DFT results

## CdILiTe (#160), in the unit cell of LiMgTeI
HSE results
calculated band gap: 2.36 eV

## Nb2NiV3 (#166)
PBEsol+DMFT results
calculated band gap: 0.00 eV

## Al2B3N5 (R3m), -2.25% biaxial strain in the (0001) plane
GGA-PBEsol results
remark: doubtful
lattice thermal conductivity along the c axis at 300 K: 51.44 W/(m K)

## Li2Pd3Zn (#123)
HSE results
calculated band gap: 0.00 eV

## Au5PZr (#123)
PET-MAD-S 1.6 (machine-learned potential) results
volume: 18.7 Å³/atom

## Au2LuRh (#123)
BEEF-vdW results
bulk modulus: 124 GPa

## Br5Cs2STa (#107)
GGA-PBEsol results
volume: 33.3 Å³/atom

## PN2F5 (P1)
vdW-DF2 results
bulk modulus: 16 GPa

## CdCu2SSe3Sn (#8)
PBE0+SOC results
volume: 23.9 Å³/atom

## AlBY (#63)
r²SCAN results
volume: 17.7 Å³/atom

## BiIn4Ni4Sb3 (#215)
LAK results
density of states within about 0.4 eV of the Fermi level: 0.369 states/eV per atom

## AgTi (#51), ε_biax = -1.2% in the (010) plane
LDA+SOC results
net magnetic moment: 0.32 μB/atom

## Hf2O8TiZr (#35), ε_biax = -2.4% in the (001) plane
HSEsol results
calculated smallest direct gap: 4.455 eV
energy relative to the unstrained cell: 17.45 meV/atom
mean in-plane stress, positive in tension: -10.13 GPa

## ordered Rb1.25K0.75S (#6)
GGA-PBEsol results
lowest optical phonon at the zone centre (negative if imaginary): 39.22 cm⁻¹
mean electronic relative permittivity: 3.607
long-wavelength refractive index (mean over directions): 1.899

## Fe2NNiZn (#123)
HSE results
density of states within about 0.2 eV of the Fermi level: 0.260 states/eV per atom
spin polarisation near the Fermi level: -64.97 %
largest spin moment on one atom: 2.875 μB

## SSc2 (#164)
GGA-PBEsol results
volume: 20.0 Å³/atom

## ordered Hf0.5Ti1.5Pd (#99)
OFR2 results
density of states within about 0.2 eV of the Fermi level: 0.663 states/eV per atom

## SSnTe7Zr3 (#156)
rev-vdW-DF2 results
density of states within about 0.4 eV of the Fermi level: 0.388 states/eV per atom

## mercury telluride (HgTe) (#154), ε_biax = +2% in the (11-20) plane
DD-r²SCANH results
calculated band gap: 1.63 eV
observed: unstrained HgTe (F-43m): band gap = 0.0 eV (300 K)

## Br2H4O2V (#12)
RS-DDH results
remark: not the ground state
net magnetic moment: 0.33 μB/atom

## Ta2V2WMo (P4mm)
GGA-PBEsol results
elastic constant C33: 347.6 GPa
elastic constant C44: 23.38 GPa
Poisson's ratio (Hill average): 0.412
longitudinal speed of sound in a polycrystal: 4.611 km/s
transverse speed of sound in a polycrystal: 1.780 km/s
elastic Debye temperature: 242.0 K

## CGe3Si2SnZr (#8)
HSE results
density of states within about 0.2 eV of the Fermi level: 0.079 states/eV per atom

## F6Tl2V (#225)
GGA-PBEsol results
remark: without LO-TO splitting
highest zone-center phonon frequency: 580 cm-1

## BaHfP2 (#166)
PET-OMat-S (machine-learned potential) results
volume: 24.7 Å³/atom